First-principles data

When SrBeAs2 (strontium beryllium arsenide) in Fmm2 is calculated with r2SCAN, the absorption cross section per unit volume of a small sphere in water from 400 to 700 nm is 12 μm²/μm³ and the absorption cross section per unit volume of a small sphere in water from 700 to 1350 nm is 4.3 μm²/μm³. We ran r2SCAN+U on NbCoLaCaO6 in Pc and found that its Nb–O nearest-neighbor distance is 1.98 angstrom, its Co–O nearest-neighbor distance is 2.09 angstrom, its Ca–O nearest-neighbor distance is 2.35 angstrom and its La–O nearest-neighbor distance is 2.38 angstrom. When LaHfAs2 (lanthanum hafnium arsenide) in R-3m is calculated with r2SCAN, the imaginary part of the dielectric constant due to interband transitions at 3 eV is 9.5 and the imaginary part of the dielectric constant due to interband transitions at 5 eV is 11. When Cu3Sr2O4Br2 in I4/mmm is calculated with HSE06, the size of the largest magnetic moment inside any copper atomic sphere is 0.72 μ_B. When Zr3NbV8 in R3m is calculated with r2SCAN, the formation enthalpy is 0.05 eV per atom. We ran r2SCAN on CuZr2Se4 (copper zirconium selenide) in Fd-3m and found that its D(E_F) is 0.46 per eV per atom. We ran r2SCAN+rVV10 shifted to the HSE06 gap on HgSb4S8 in C2/c and found that its refractive index n for 589 nm light polarised nearly normal to the b–c plane is 3.49, its n(589 nm) at 7° from c is 3.94 and its refractive index n_b at 589 nm is 4.18. We ran r2SCAN on BaAu2As2 (barium gold arsenide) in C2/m and found that its total DOS at the Fermi energy calculated with SOC is 0.17 per eV per atom. When Sc2Ba3TeO9 in P63mc is calculated with HSE06, the theoretical E_g is 4.97 eV. We ran r2SCAN on Ti6WZn5 in Cmmm and found that its net magnetization is 0.00 μB/atom. When Sc3MgC (scandium magnesium carbide) in Pm-3m is calculated with r2SCAN, the main component V_zz of the EFG tensor at Sc is -9.58 ×10²¹ V/m², the asymmetry parameter of the electric field gradient at Sc is 0.00, the magnitude of e²qQ/h at the Sc site is 50.9 MHz, the highest NQR transition frequency for Sc is 10.9 MHz, the main component V_zz of the EFG tensor at Mg is 0.00 ×10²¹ V/m² and the main component V_zz of the EFG tensor at C is 0.00 ×10²¹ V/m². When Tl2RhBr6 (thallium rhodium bromide) in Fm-3m is calculated with r2SCAN+rVV10, the μ_0M is 0.045 T and the spin polarization at the Fermi level is -97 %. We ran r2SCAN+rVV10 on La6As2P3Se in C2/m and found that its L* is 62, its a* value is 2, its CIELAB b* is 0.00 and its CIELAB chroma C* is 2. We ran r2SCAN on the Ba-Pd-Ga-Al compound BaPd2Ga2Al in Cmcm and found that its volume is 20.0 Å³ per atom. When LiRa2Fe2N3 in C2/c is calculated with r2SCAN, the formation enthalpy is -0.54 eV per atom. When the Y-Mn-Sn compound Y2MnSn2 in C2/m is calculated with r2SCAN, the product of resistivity and electron mean free path along the least favourable axis is 103 ×10⁻¹⁶ Ω m². We ran r2SCAN on Ag2GeF6 in P21/c and found that its incompressibility is 10 GPa. When AgKIBr6 in P1 is calculated with r2SCAN+rVV10, the energy above the convex hull is 45 meV/atom, the atomization energy per atom is 2.14 eV per atom, the density is 4.31 g/cm^3 and the heat of formation with spin-orbit effects included is -0.536 eV per atom. When Cs2CuPdO4 (cesium copper palladium oxide) in Amm2 is calculated with HSE06, the theoretical smallest valence-to-conduction band separation at the same k-point is 1.60 eV. We ran r2SCAN on Sc12Ni6Al in Im-3 and found that its net magnetization is 0.12 μB/atom. When Cd2GeP4 in Pnma is calculated with r2SCAN, the main component V_zz of the EFG tensor at Cd is 11.4 ×10²¹ V/m², the asymmetry parameter of the electric field gradient at Cd is 0.06, the main component V_zz of the EFG tensor at Ge is -2.28 ×10²¹ V/m², the asymmetry parameter of the electric field gradient at Ge is 0.38, the magnitude of e²qQ/h at the Ge site is 10.8 MHz and the highest NQR transition frequency for Ge is 1.78 MHz. When ScMnNiSi2 (scandium manganese nickel silicide) in I-4m2 is calculated with r2SCAN, the magnitude of e²qQ/h at the Mn site is 6.57 MHz, the highest NQR transition frequency for Mn is 1.96 MHz, the main component V_zz of the EFG tensor at Ni is 2.14 ×10²¹ V/m², the asymmetry parameter of the electric field gradient at Ni is 0.63, the magnitude of e²qQ/h at the Ni site is 8.39 MHz and the highest NQR transition frequency for Ni is 4.46 MHz. When ReCs2Br5F in I4mm is calculated with r2SCAN+rVV10, the hole effective mass in the ab plane is 4.1 m0 and the hole effective mass along the c axis is 2.4 m0. We ran r2SCAN on CrMn2SnN in P4/mmm (remark: metallic, and in good metals electrons carry most of the heat) and found that its Pugh's ductility index (B/G) is 1.58, its longitudinal sound velocity is 5.08 km s⁻¹, its shear wave velocity is 2.98 km s⁻¹, its Debye velocity is 3.30 km s⁻¹, its Debye temperature is 409 K and its κ_L,min is 1.1 W/m·K. When SnBeAsP in I212121 is calculated with r2SCAN, the C44 is 61.6 GPa, the C55 is 61.3 GPa and the C66 is 64.7 GPa. We ran r2SCAN+U on CuZnSnO4 in Imma and found that its mean Bader effective charge Q_B of Cu is 1.21 e, its mean Bader effective charge Q_B of Zn is 1.34 e, its mean Bader effective charge Q_B of Sn is 2.54 e and its mean Bader effective charge Q_B of O is -1.27 e. We ran r2SCAN on Ga27As26N in F-43m and found that its 4s orbital population per Ga atom (occupied states) is 1.0, its band center ε_4s − E_VBM of occupied Ga states is -7.02 eV, its 4p orbital population per Ga atom (occupied states) is 1.7, its band center ε_4p − E_VBM of occupied Ga states is -4.18 eV, its 4s orbital population per As atom (occupied states) is 1.4 and its band center ε_4s − E_VBM of occupied As states is -11.01 eV. We ran r2SCAN on the Ga-Sn compound Ga7Sn in Fm-3m and found that its volume is 19.3 Å³ per atom. When LaY2Au2Zn2Si4 in Immm is calculated with r2SCAN, the unscreened Drude plasma energy is 3.83 eV, the lowest bare plasma energy over all polarisations is 3.70 eV, the energy of the lowest-lying plasmon is 14.57 eV, the solar absorptance of an opaque sample is 48 %, the T_vis of a 10 nm film is 26 % and the spectral extent of optical hyperbolicity is 0.00 eV. We ran r2SCAN+U on AgNiCo3O8 (silver nickel cobalt oxide) in C2/m and found that its C11 is 264 GPa, its C12 is 83.2 GPa, its C13 is 51.5 GPa, its C22 is 272 GPa, its C23 is 51.0 GPa and its C33 is 99.3 GPa. We ran r2SCAN on Mg3TaRh4 in R-3m and found that its real part of the relative permittivity at 633 nm is -1.2 and its ε″(633 nm) is 20. When TlBS3 in P21/c is calculated with HSE06, the theoretical E_g is 2.58 eV.